PBE run on PtPdGeSi [#31], +1% uniaxial strain along [001] finished: maximum first-shell bond length around silicon = 2.608 Å, average lateral strain = -0.349 %
PBE run on CoNiGeSi [#4], -1% biaxial strain in the (010) plane finished: maximum first-shell bond length around silicon = 2.864 Å, perpendicular strain ε⊥ along the (010) normal = 1.060 %
PBE run on LaNiHgSi [Cmmm] finished: maximum first-shell bond length around silicon = 2.493 Å
PBEsol run on GeSi2 [C2/m], +3.6% uniaxial strain along [100] finished: maximum first-shell bond length around silicon = 2.424 Å, average lateral strain = -0.619 %
r2SCAN run on MnP-type IrSi [#62], at 10 GPa finished: maximum first-shell bond length around silicon = 2.653 Å, volume change = -4.032 %
PBEsol run on Ti2SiGe [Pmmm] finished: maximum first-shell bond length around silicon = 2.877 Å
r2SCAN run on Si8CGe7 [#5], +1.5% biaxial strain in the (001) plane finished: maximum first-shell bond length around silicon = 2.434 Å
PBEsol run on C49 TiSi2, +0.75% uniaxial strain along [010] finished: maximum first-shell bond length around silicon = 3.119 Å, average lateral strain = -0.120 %
PBE run on ordered Ge0.25Si0.75O2 [#71] finished: maximum first-shell bond length around silicon = 1.897 Å
PBE run on Hf2TiSiO8 [Cmm2], -1% biaxial strain in the (100) plane finished: maximum first-shell bond length around silicon = 1.879 Å, perpendicular strain ε⊥ along the (100) normal = 0.330 %
PBE run on Ta7WC6Si2 [#8], -1.6% uniaxial strain along [001] finished: maximum first-shell bond length around silicon = 2.593 Å, average lateral strain = 0.539 %
PBE run on IrCoGeSi [#4], -3% biaxial strain in the (001) plane finished: maximum first-shell bond length around silicon = 3.181 Å, perpendicular strain ε⊥ along the (001) normal = 6.166 %